Simulation summary

r2SCAN+rVV10 predicts that Cr$_{2}$IrSe$_{5}$ (Pm, no. 6) (remark: the magnetic order is undecided) has a maximum local magnetic moment of 2.92 μ_B, a magnetization of 0.00 T, an unsigned degree of spin polarisation at E$_{F}$ of 0.00 % and a lowest energy among non-FM spin configurations, referenced to FM of -3 meV per magnetic atom.
r2SCAN+rVV10 gives AgGa$_{2}$As (I4/mcm, no. 140) a formation energy per atom of 0.2 eV per atom.
r2SCAN+rVV10 predicts that KPO3 (Pbcm) has a formation energy per atom of -2.5 eV per atom. Experimentally, KPO3 (monoclinic, P21/c) has a formation enthalpy of -1246 kJ/mol.
r2SCAN predicts that TiW$_{5}$ (P4/mmm, no. 123) (spin polarization neglected) has a formation energy per atom of 0.0 eV per atom.
r2SCAN+U predicts that CuFeNbO6 (P222) has a net magnetization of 0.0 Bohr magnetons per atom.
r2SCAN gives SrVO$_{3}$F (Pnma, no. 62) a volume of 14 Å³/atom.
r2SCAN gives TiSb$_{2}$ (I4/mcm, no. 140) a net magnetization of 0.0 Bohr magnetons per atom.
r2SCAN+rVV10 predicts that the BiPa$_{2}$S$_{6}$(110) surface (P$\bar{1}$, no. 2) has a surface energy σ of 0.6 J/m².